Crystal & Symmetry & System & Functional & Remark & Isotropic part of the ¹⁷O hyperfine tensor [MHz] & Oxygen-17 anisotropic hyperfine constant b, defined by A∥ = a + 2b [MHz] \\
\hline
wurtzite ZnO & No. 186 & N dopant on an O site (N_O), charge 0, spin 1/2, about Cs symmetry, nucleus: O with 4 Zn at 1.96 to 1.98 Å, 3.27 Å from the atom with the most spin, mean of 2 alike & r2SCAN on HSE06 geometries & its structure isn't quite that of the measured centre; in a test radical the isotropic part was over 25% off the all-electron value & 1.11 & -1.19 \\
α-quartz SiO2 & No. 154 & C–H defect pair (C_O–H_i), charge 0, spin 1/2, about C1 symmetry, nucleus: O with 2 Si at 1.60 to 1.62 Å, 2.75 Å from the atom with the most spin & r2SCAN on HSE06 geometries & in a test radical the isotropic part was over 25% off the all-electron value & -12.3 & -3.70 \\